Computed values

Within r2SCAN+U, rhombohedral CrSb₃(PO₄)₆ [R3] is found to have a mean Bader basin volume (Cr) of 7.5 Å³, a mean Bader basin volume (Sb) of 8.4 Å³, a mean Bader basin volume (P) of 2.7 Å³ and a mean Bader basin volume (O) of 15.7 Å³.
Ag4AuBi [Pmma] was studied in DFT-r2SCAN, where its mean Bader basin volume (Ag) equals 18.4 Å³, its mean Bader basin volume (Au) equals 21.6 Å³ and its mean Bader basin volume (Bi) equals 26.7 Å³.
BiCdInBr6 [P-31c] was studied in r2SCAN+rVV10, where its mean Bader basin volume (Bi) equals 22.2 Å³, its mean Bader basin volume (Cd) equals 17.1 Å³, its mean Bader basin volume (In) equals 30.9 Å³ and its mean Bader basin volume (Br) equals 39.5 Å³.
tetragonal Ti₃Co₂In [P4/mmm] was studied in DFT-r2SCAN, where its mean Bader basin volume (Ti) equals 11.1 Å³, its mean Bader basin volume (Co) equals 17.0 Å³ and its mean Bader basin volume (In) equals 24.1 Å³.
Within r2SCAN+rVV10, rhombohedral CaEuPBr [R3m] is found to have a mean Bader basin volume (Ca) of 14.5 Å³, a mean Bader basin volume (Eu) of 21.4 Å³, a mean Bader basin volume (P) of 36.9 Å³ and a mean Bader basin volume (Br) of 37.7 Å³.
Within DFT-r2SCAN, monoclinic Y₈NiCu₂ [C2/m] is found to have a mean Bader basin volume (Y) of 21.9 Å³, a mean Bader basin volume (Ni) of 38.4 Å³ and a mean Bader basin volume (Cu) of 35.1 Å³.
Within r2SCAN+U, SrMn2O6 [P-31m] is found to have a mean Bader basin volume (Sr) of 17.4 Å³, a mean Bader basin volume (Mn) of 6.3 Å³ and a mean Bader basin volume (O) of 13.8 Å³.
Within DFT-r2SCAN, cubic Pd₆Zn₂B [Fm3̄m] is found to have a mean Bader basin volume (Pd) of 16.1 Å³, a mean Bader basin volume (Zn) of 12.2 Å³ and a mean Bader basin volume (B) of 5.3 Å³.
Within DFT-r2SCAN, trigonal GaSnSbO₆ [P3̄1c] is found to have a mean Bader basin volume (Ga) of 6.8 Å³, a mean Bader basin volume (Sn) of 10.1 Å³, a mean Bader basin volume (Sb) of 8.7 Å³ and a mean Bader basin volume (O) of 12.3 Å³.
Y6Ga2S3 [C2/m] was studied in DFT-r2SCAN, where its mean Bader basin volume (Y) equals 19.2 Å³, its mean Bader basin volume (Ga) equals 36.1 Å³ and its mean Bader basin volume (S) equals 27.6 Å³.
Pb(HF)2(AsF6)2 [P-1] was studied in r2SCAN+rVV10, where its mean Bader basin volume (Pb) equals 20.3 Å³, its mean Bader basin volume (As) equals 5.1 Å³, its mean Bader basin volume (H) equals 1.0 Å³ and its mean Bader basin volume (F) equals 14.6 Å³.
Ta2NiRu [I4/mmm] was studied in DFT-r2SCAN, where its mean Bader basin volume (Ta) equals 14.0 Å³, its mean Bader basin volume (Ni) equals 13.4 Å³ and its mean Bader basin volume (Ru) equals 18.2 Å³.
orthorhombic SiC₆N₄H₈F₆ [Cmmm] was studied in r2SCAN+rVV10, where its mean Bader basin volume (Si) equals 2.3 Å³, its mean Bader basin volume (C) equals 10.0 Å³, its mean Bader basin volume (N) equals 11.8 Å³, its mean Bader basin volume (H) equals 3.2 Å³ and its mean Bader basin volume (F) equals 15.0 Å³.
K2SiH5F [I4mm] was studied in DFT-r2SCAN, where its mean Bader basin volume (K) equals 19.8 Å³, its mean Bader basin volume (Si) equals 4.0 Å³, its mean Bader basin volume (H) equals 12.1 Å³ and its mean Bader basin volume (F) equals 15.4 Å³.
Within DFT-r2SCAN, rhombohedral Rb₂Sr(SeO₄)₂ [R3̄m] is found to have a mean Bader basin volume (Rb) of 23.2 Å³, a mean Bader basin volume (Sr) of 17.9 Å³, a mean Bader basin volume (Se) of 8.1 Å³ and a mean Bader basin volume (O) of 16.3 Å³.
Within DFT-r2SCAN, orthorhombic ZrNb [Pmmn] is found to have a mean Bader basin volume (Zr) of 20.0 Å³ and a mean Bader basin volume (Nb) of 21.2 Å³.
Within DFT-r2SCAN, Tl2Al2Sb2O7 [P-3m1] is found to have a mean Bader basin volume (Tl) of 28.2 Å³, a mean Bader basin volume (Al) of 3.5 Å³, a mean Bader basin volume (Sb) of 25.1 Å³ and a mean Bader basin volume (O) of 17.1 Å³.
orthorhombic Sr₆Ni₂Ag [Immm] was studied in DFT-r2SCAN, where its mean Bader basin volume (Sr) equals 28.3 Å³, its mean Bader basin volume (Ni) equals 37.2 Å³ and its mean Bader basin volume (Ag) equals 59.9 Å³.
Cs2CuScCl6 [Fm-3m] was studied in r2SCAN+rVV10, where its mean Bader basin volume (Cs) equals 33.6 Å³, its mean Bader basin volume (Cu) equals 12.4 Å³, its mean Bader basin volume (Sc) equals 9.7 Å³ and its mean Bader basin volume (Cl) equals 27.9 Å³.
monoclinic Na₂Bi₂PaSe₆ [C2/m] was studied in r2SCAN+rVV10, where its mean Bader basin volume (Na) equals 9.7 Å³, its mean Bader basin volume (Bi) equals 23.4 Å³, its mean Bader basin volume (Pa) equals 21.5 Å³ and its mean Bader basin volume (Se) equals 37.4 Å³.
orthorhombic UH₂Te [Pmmn] was studied in DFT-r2SCAN, where its mean Bader basin volume (U) equals 19.2 Å³, its mean Bader basin volume (H) equals 5.8 Å³ and its mean Bader basin volume (Te) equals 30.5 Å³.
tetragonal La₂Rh₃PdSb₄ [P4̄m2] was studied in DFT-r2SCAN, where its mean Bader basin volume (La) equals 22.7 Å³, its mean Bader basin volume (Rh) equals 21.1 Å³, its mean Bader basin volume (Pd) equals 20.4 Å³ and its mean Bader basin volume (Sb) equals 22.8 Å³.
monoclinic EuSnI₄ [P2/m] was studied in r2SCAN+rVV10, where its mean Bader basin volume (Eu) equals 22.1 Å³, its mean Bader basin volume (Sn) equals 25.3 Å³ and its mean Bader basin volume (I) equals 50.9 Å³.
Within DFT-r2SCAN, tetragonal Sc₃AuC [I4/mcm] is found to have a mean Bader basin volume (Sc) of 11.3 Å³, a mean Bader basin volume (Au) of 37.6 Å³ and a mean Bader basin volume (C) of 17.8 Å³.
hexagonal MgNb₃S₆ [P6₃22] was studied in DFT-r2SCAN, where its mean Bader basin volume (Mg) equals 5.6 Å³, its mean Bader basin volume (Nb) equals 13.1 Å³ and its mean Bader basin volume (S) equals 24.0 Å³.
orthorhombic Mg₂ZnGa [Amm2] was studied in DFT-r2SCAN, where its mean Bader basin volume (Mg) equals 7.1 Å³, its mean Bader basin volume (Zn) equals 28.5 Å³ and its mean Bader basin volume (Ga) equals 31.0 Å³.
monoclinic Zn₂CrWO₆ [P2₁/c] was studied in r2SCAN+U, where its mean Bader basin volume (Zn) equals 9.1 Å³, its mean Bader basin volume (Cr) equals 7.8 Å³, its mean Bader basin volume (W) equals 9.5 Å³ and its mean Bader basin volume (O) equals 11.0 Å³.
Within DFT-r2SCAN, monoclinic Ca₂Pt₂Ga₃Sn [Cm] is found to have a mean Bader basin volume (Ca) of 13.5 Å³, a mean Bader basin volume (Pt) of 26.1 Å³, a mean Bader basin volume (Ga) of 18.5 Å³ and a mean Bader basin volume (Sn) of 24.8 Å³.
tetragonal Al₂SbP [I4̄2d] was studied in r2SCAN+rVV10, where its mean Bader basin volume (Al) equals 7.9 Å³, its mean Bader basin volume (Sb) equals 45.1 Å³ and its mean Bader basin volume (P) equals 36.6 Å³.
orthorhombic Sr₃Cu₂Sn₇ [Cmmm] was studied in DFT-r2SCAN, where its mean Bader basin volume (Sr) equals 20.0 Å³, its mean Bader basin volume (Cu) equals 18.5 Å³ and its mean Bader basin volume (Sn) equals 31.7 Å³.
Within DFT-r2SCAN, rhombohedral CaCN₂ (calcium cyanamide) [R3̄m] is found to have a mean Bader basin volume (Ca) of 12.4 Å³, a mean Bader basin volume (C) of 7.5 Å³ and a mean Bader basin volume (N) of 19.0 Å³.
Within r2SCAN+rVV10, C18H12N2O6 [P-1] is found to have a mean Bader basin volume (C) of 10.3 Å³, a mean Bader basin volume (H) of 6.1 Å³, a mean Bader basin volume (O) of 15.8 Å³ and a mean Bader basin volume (N) of 6.8 Å³.